Calculated properties

We ran MACE-MPA-0 (machine-learned potential) on C1 O6 Si1 Ti1 in P2 and found that its highest zone-centre vibration of the computed cell is 1106 cm⁻¹.

We ran r2SCAN on In1 O3 W1 in Pm-3m and found that its highest zone-centre vibration of the computed cell is 742.0 cm⁻¹.

When Ge1 Hf2 N4 in P2$_1$/m is calculated with PET-MAD-S 1.6+D3(BJ) (machine-learned potential), the highest zone-centre vibration of the computed cell is 910.0 cm⁻¹.

When O1 Rb1 in Immm is calculated with PBEsol, the highest zone-centre vibration of the computed cell is 841.6 cm⁻¹.